Computed values

NiAgCu2 in R-3m by MACE-MPA-0 (machine-learned potential) => elastic constant C44 39.37 GPa, Poisson's ratio (Hill average) 0.340, longitudinal speed of sound in a polycrystal 4.466 km/s, transverse speed of sound in a polycrystal 2.197 km/s, elastic Debye temperature 309.5 K
orthorhombic CoNi2Si6 in #71, at 5 GPa by r2SCAN meta-GGA => volume 12.4 Å³/atom
orthorhombic ordered Ta0.25Nb0.75O2 in #65, +0.5% uniaxial strain along [001] by DFT (PBEsol) => lattice constant a 6.947 Å, lattice constant b 6.956 Å, lattice constant c 5.802 Å, density 6.961 g/cm³, mean transverse strain -0.164 %
tetragonal Ti2MnIr in #123 by SevenNet-l3i5 (machine-learned potential) => lowest optical phonon at the zone centre (negative if imaginary) 113.8 cm⁻¹